{"compound": "HfB2", "space_group": "P6/mmm", "system": "AlB2-type structure, in tension along [0001], other stresses relaxed", "method": "DFT (r2SCAN)", "length of the most stretched Hf–B bond at 27.5% tensile strain [Å]": 2.833, "length of the most stretched Hf–B bond at 30% tensile strain [Å]": 2.865, "length of the most stretched Hf–B bond at 32.5% tensile strain [Å]": 2.898, "length of the most stretched Hf–B bond at 35% tensile strain [Å]": 2.932, "length of the most stretched Hf–B bond at 37.5% tensile strain [Å]": 2.966, "length of the most stretched Hf–B bond at 40% tensile strain [Å]": 3.000}